Crystal	Space group	Case	Method	Remark	Result
Ga2AlBP4	Pm	-	revPBE	doubtful: it includes the strain energy of another functional's geometry	enthalpy of mixing ΔH_mix from the Pmc21 end members GaBP₂ and GaAlP₂ 63.74 meV/atom
LiYHfZr	P3m1	-	GGA-PBEsol	-	E_f 0.2 eV per atom
MnP-type IrSi(001) slab	-	slab thickness = 9.4 Å	SevenNet-l3i5 (machine-learned potential)	-	surface energy γ 1.4 J/m^2
HfZr₂N₃(001) slab	I4/mmm	slab thickness = 6.9 Å	r2SCAN meta-GGA	-	electronic density of states near the Fermi level (within about 0.2 eV) 0.343 states/eV per atom
Ge₃Si₃N₈	P6̄	neutral interstitial germanium, cell size N_atoms = 28	HSE06@PBE	-	computed maximum bandgap in the neighbourhood of the Fermi energy 3.278 eV; computed energy of the lowest unoccupied state relative to the highest occupied state 0.870 eV
hcp Y	P63/mmc	(10-10) surface, 15.6 Å film	GGA-PBEsol	-	electronic density of states near the Fermi level (within about 0.2 eV) 1.915 states/eV per atom
AlGaB₄N₆	Pm	neutral nitrogen-site vacancy (site 3 of 6), cell size N_atoms = 24	DFT-LDA	-	computed maximum bandgap in the neighbourhood of the Fermi energy 2.327 eV; computed energy of the lowest unoccupied state relative to the highest occupied state 0.000 eV
InGaAsP(010) slab	Pmc2₁	slab thickness = 7.2 Å	AM05	-	computed minimum direct energy gap 1.338 eV
NaCl	-	(110) slab, approximately 8 Å thick, with Ag on the outermost Na sites	HSE06@PBE	-	EA 4.0 eV
Sr₂NF(112̄0) slab	R3̄m	slab thickness = 3.8 Å	GGA-PBE	-	⟨d_NN⟩ 2.351 Å; slab thickness between the outermost nuclei 1.744 Å; closest atom–atom distance 2.335 Å
Si₂SnGe(110) slab	P4/mmm	slab thickness = 5.4 Å	r2SCAN meta-GGA	doubtful: it includes the strain energy of another functional's geometry	surface energy γ 0.4 J/m^2
Cr2CN	P-3m1	-	GGA-PBE	-	net magnetization 0.2 Bohr magnetons per atom
C15 ZrV2	Fd-3m	-	r2SCAN meta-GGA	-	electronic density of states near the Fermi level (within about 0.4 eV) 1.836 states/eV per atom
SnC	Fm-3m	(001) surface, 11.9 Å film	GGA-PBEsol	-	WF 4.3 eV
TlSe-type InTlTe₂(101) slab	I4/mcm	slab thickness = 5.4 Å	GGA-PBEsol	doubtful: the cells may differ in a second way, such as a distortion that only some of them made, so their differences needn't come from the stated change	ionization potential 4.9 eV
Au₂In₄Ag₃Sn	Amm2	-	PET-OMAD-S (machine-learned potential)	-	E_f 0.0 eV per atom